Calculated properties

HSE06 hybrid DFT gives O-deficient, N-doped tetragonal HfO2 (P42/nmc) with 9.38% N on anion sites and 4.69% compensating vacancies on O sites (stress-free, Hf32O55N6 cell) (remark: not checked against measurements; the tetragonal cell is distorted, and is tetragonal only on average; the cell is held, and may deform if free) an average high-frequency dielectric constant ε∞ of 4.68.

HSE06 hybrid DFT gives the P21/c monoclinic phase of Hf0.5Zr0.5O2 with Al dopants on 6.25% of cation sites and Ta co-dopants on 6.25% (stress-free, one quasi-random Hf14Zr14Al2Ta2O64 cell) (remark: not checked against measurements) an average high-frequency dielectric constant ε∞ of 4.38.

DFT-LDA gives Ce-alloyed polar Pca2₁ ZrO2 with Ce on 9.38% of cation sites (stress-free, one quasi-random Zr29Ce3O64 cell) (remark: not checked against measurements) an average high-frequency dielectric constant ε∞ of 5.73.

DFT-LDA gives Hf0.5Zr0.5O2 in the tetragonal P42/nmc phase with 12.5% gadolinium and 12.5% niobium substitution on the cation sublattice (stress-free, one quasi-random Hf12Zr12Gd4Nb4O64 cell) (remark: not checked against measurements) an average high-frequency dielectric constant ε∞ of 5.46.

DFT (PBEsol) predicts that monoclinic (P21/c) HfO2 with C on 3.12% of the cation sites (stress-free, one quasi-random Hf31CO64 cell) (remark: not checked against measurements) has an average high-frequency dielectric constant ε∞ of 4.86.

r²SCAN+rVV10 predicts that monoclinic P21/c ZrO2 with 18.8% cation-site Nd doping and 4.69% of O sites vacant for charge compensation (stress-free, one quasi-random Zr26Nd6O61 cell) (remark: not checked against measurements) has an average high-frequency dielectric constant ε∞ of 4.70.

r²SCAN+rVV10 predicts that ZrO2:Sr (tetragonal P42/nmc, 6.25 cat.% Sr, compensating V_O at 3.12% of O sites, dopants sequentially filling adjacent cation planes ⊥ polar-phase c axis) (stress-free, Zr30Sr2O62 cell) (remark: not checked against measurements; the tetragonal cell is distorted, and is tetragonal only on average) has an average high-frequency dielectric constant ε∞ of 4.95.

DFT (PBEsol) gives polar orthorhombic (Pca21) ZrO2 with Al on 12.5% of the cation sites and Ta on 12.5% of the cation sites (stress-free, one quasi-random Zr24Al4Ta4O64 cell) (remark: not checked against measurements) an average high-frequency dielectric constant ε∞ of 5.35.

DFT-LDA predicts that t-phase Hf0.5Zr0.5O2 (space group P42/nmc) with 9.38 cation% Ce (stress-free, one quasi-random Zr15Hf14Ce3O64 cell) (remark: not checked against measurements) has an average high-frequency dielectric constant ε∞ of 5.69.

r²SCAN+rVV10 gives monoclinic (P21/c) Hf0.25Zr0.75O2 with Ce on 3.12% of the cation sites (stress-free, one quasi-random Zr24Hf7CeO64 cell) (remark: not checked against measurements) an average high-frequency dielectric constant ε∞ of 4.89.

r²SCAN+rVV10 gives polar orthorhombic (Pca21) Hf0.5Zr0.5O2 with Nd on 12.5% of the cation sites and compensating vacancies on 3.12% of the O sites (stress-free, one quasi-random Hf14Zr14Nd4O62 cell) (remark: not checked against measurements) an average high-frequency dielectric constant ε∞ of 4.78.

HSE06 hybrid DFT predicts that HfO2 in the tetragonal P42/nmc phase with 3.12% aluminum and 3.12% vanadium substitution on the cation sublattice (stress-free, one quasi-random Hf30AlVO64 cell) (remark: not checked against measurements; the tetragonal cell is distorted, and is tetragonal only on average) has an average high-frequency dielectric constant ε∞ of 4.45.